Cs2GeCl5Br [I4mm] by PET-OMat-S (machine-learned potential) -> elastic constant C44 5.32 GPa, Poisson's ratio (Hill average) 0.269, longitudinal speed of sound in a polycrystal 2.119 km/s, transverse speed of sound in a polycrystal 1.191 km/s, elastic Debye temperature 121.8 K
B2 PtSc by GGA-PBEsol -> elastic constant C44 59.40 GPa, Poisson's ratio (Hill average) 0.368, longitudinal speed of sound in a polycrystal 4.290 km/s, transverse speed of sound in a polycrystal 1.963 km/s, elastic Debye temperature 254.6 K; vs measured: Debye temperature = 227 K (CsCl type, calorimetric, extrapolated to 0 K)
Ag₂I₄Mg [P4̄2m, No. 111] by PET-MAD-S 1.6 (machine-learned potential) -> elastic constant C44 9.43 GPa, Poisson's ratio (Hill average) 0.341, longitudinal speed of sound in a polycrystal 2.174 km/s, transverse speed of sound in a polycrystal 1.067 km/s, elastic Debye temperature 106.3 K
AsCuSSi [R3m, No. 160] by GGA-PBEsol -> elastic constant C44 35.71 GPa, Poisson's ratio (Hill average) 0.291, longitudinal speed of sound in a polycrystal 5.705 km/s, transverse speed of sound in a polycrystal 3.099 km/s, elastic Debye temperature 387.6 K